| crystal | case | method | remark | valence band maximum relative to the vacuum above (at 0.21 of the way from Γ to K) [eV] | share of the valence band maximum on layer 1 from the bottom [%] | share of the valence band maximum on layer 2 from the bottom [%] | conduction band minimum relative to the vacuum above (at M) [eV] | share of the conduction band minimum on layer 1 from the bottom [%] | share of the conduction band minimum on layer 2 from the bottom [%] |
|---|---|---|---|---|---|---|---|---|---|
| AbbA CbA SnSSe/GaSe bilayer, SnSSe on top with its S plane facing GaSe, then Sn, then Se | sites lettered from the bottom, anions in capitals, strained to a common lattice | r2SCAN+rVV10 | not checked against measurements | -5.755 | 91 | 9 | -5.082 | 3 | 97 |